Computed values

With GW (G0W0@PBEsol), we obtain for Au4SiGeO6 [P1] a computed band gap of 1.96 eV.

With HSE06, we obtain for a (0 0 1)-oriented PdAg$_{2}$ surface [Pnma, orthorhombic] (13.6 Å thick film) a computed band gap of 0.00 eV.

Calculations on an isolated sheet of In$_{3}$Ga$_{3}$SSe$_{5}$ [Cm, monoclinic] (1-layer) with HISS yield a computed band gap of 2.76 eV.

With WC, we obtain for Ni3Sn-type La$_{3}$Al [P6$_{3}$/mmc, hexagonal] a computed band gap of 0.00 eV. Experiment gives it a band gap of 0 eV (a metal, no gap).